Within optB88-vdW//r2SCAN+rVV10, Mo(CO)6 adsorbed on a full inhibitor layer of butyl(dimethylamino)dimethylsilane (bound by SiMe2(nBu)(NMe2) + H* → SiC6H15* + C2H7N; 2.1 per nm²), less one molecule per cell, on a-SiO2 with a surface OH coverage of 4.1 per nm² (cell footprint 1.45 nm²) (remark: not checked against measurements; one patch of a glass that a learned potential made; the slab has a lower form) is found to have a molecular adsorption energy (negative if bound) of -0.76 eV.